Simulation summary

r²SCAN run on Zn₃CuMg₂ (P6₃/mmc, #194), (11-22)-oriented surface finished: surface formation energy = 1.26 J m-2
r²SCAN run on TaHfN₃ (R-3, #148), (10-14)-oriented surface finished: surface formation energy = 1.82 J m-2
r²SCAN run on Rb₁₁HgC₁₂O₁₂SN₁₁ (P1, #1), (30-1)-oriented surface (remark: perhaps lowered by a distortion) finished: surface formation energy = 0.17 J m-2
r²SCAN run on TaTi₂C₂N (P6₃/mmc, #194), (10-12)-oriented surface finished: surface formation energy = 2.70 J m-2
r²SCAN run on Cd2GeS4 (I-4), (100) surface finished: surface formation energy = 0.70 J m-2
r²SCAN run on CdPt₂Ti (Pmmn, #59), (211)-oriented surface finished: surface formation energy = 1.54 J m-2
r²SCAN run on Mn₂Gd₂O₇ (Fd-3m, #227), (331)-oriented surface (remark: may be polar) finished: surface formation energy = 1.39 J m-2
r²SCAN+rVV10 run on spinel Al₂CdS₄ (Fd-3m, #227), (110)-oriented surface (remark: may be polar) finished: surface formation energy = 0.81 J m-2
r²SCAN run on Al₂Ti (Immm, #71), (001)-oriented surface finished: surface formation energy = 1.16 J m-2
r²SCAN+rVV10 run on HfTe₅ (Cmcm, #63), (041)-oriented surface finished: surface formation energy = 0.23 J m-2
r²SCAN+rVV10 run on Cd₄NaCs₃Te₆ (F222, #22), (001)-oriented surface (remark: may be polar) finished: surface formation energy = 0.66 J m-2
r²SCAN+rVV10 run on ordered CdSe₀.₈S₀.₂ (P3m1, #156), (11-20)-oriented surface finished: surface formation energy = 0.45 J m-2
r²SCAN run on PdSiTe₂ (I-42d, #122), (312)-oriented surface (remark: perhaps lowered by a distortion) finished: surface formation energy = 0.16 J m-2
r²SCAN run on Zn8Be8Ge16PN31 (P1), (1-10) surface finished: surface formation energy = 1.85 J m-2
r²SCAN+rVV10 run on Nb₆I₁₃F (C222₁, #20), (001)-oriented surface finished: surface formation energy = 0.22 J m-2
r²SCAN run on Be₃SrO₄ (P6₃22, #182), (10-12)-oriented surface finished: surface formation energy = 1.39 J m-2
r²SCAN run on CuLuSrS₃ (Cmcm, #63), (130)-oriented surface finished: surface formation energy = 0.58 J m-2
r²SCAN run on Os₃TiSi₂ (P-3m1, #164), (10-12)-oriented surface finished: surface formation energy = 2.32 J m-2
r²SCAN+rVV10 run on Th₅Mn₂Ni₂N₉ (Immm, #71), (110)-oriented surface finished: surface formation energy = 1.81 J m-2
r²SCAN+rVV10 run on BeMgSe₂ (I-42d, #122), (103)-oriented surface finished: surface formation energy = 0.78 J m-2
r²SCAN run on L12 TiAl3 (Pm-3m), (221) surface finished: surface formation energy = 1.40 J m-2
r²SCAN run on Al₂CaSiN₄ (P3₁21, #152), (0001)-oriented surface finished: surface formation energy = 2.07 J m-2
r²SCAN+rVV10 run on NiTe3 (C2/m), (11-3) surface, no spin finished: surface formation energy = 0.28 J m-2
r²SCAN+rVV10 run on Th2CBi2 (R-3m), (0001) surface finished: surface formation energy = 0.23 J m-2
r²SCAN run on Al₇Ga₈Cu₁₅BiAgTe₃₂ (P-4, #81), (101)-oriented surface finished: surface formation energy = 0.36 J m-2
r²SCAN run on Bi12RhTa2ReO28 (P1), (001) surface (remark: may be polar) finished: surface formation energy = 0.61 J m-2
r²SCAN run on TiFeCo (Imma), (013) surface finished: surface formation energy = 2.51 J m-2
r²SCAN+rVV10 run on GeSe₂O₆ (Pa-3, #205), (110)-oriented surface finished: surface formation energy = 1.04 J m-2
r²SCAN run on Co₂Si (Pnma, #62), (100)-oriented surface finished: surface formation energy = 2.34 J m-2
r²SCAN+U+rVV10 run on MnIn2I4 (I-42m), (110) surface finished: surface formation energy = 0.08 J m-2
r²SCAN run on Ti₃Al₃La₅O₁₈ (P-1, #2), (121)-oriented surface finished: surface formation energy = 1.37 J m-2
r²SCAN run on NiCu11Ge3Sb (P21/m), (001) surface, no spin finished: surface formation energy = 0.87 J m-2